First-principles data

Within DD-RSH-CAM, Mo on In's site in InAl3As4 (space group P-43m) (an ordered alloy) is found to have a distance from the Mo atom to its nearest neighbour, As (charge +1) of 2.48 Å, a displacement of the Mo atom from the lattice site (charge +1) of 0.02 Å, a distance from the Mo atom to its nearest neighbour, As (charge 0) of 2.52 Å and a displacement of the Mo atom from the lattice site (charge 0) of 0.11 Å.